DFT results

M-type lutetium tantalate [C2/c]
functional: DFT-HSE06
mean interatomic distance between tantalum and its 4 nearest neighbouring atoms: 1.903 angstrom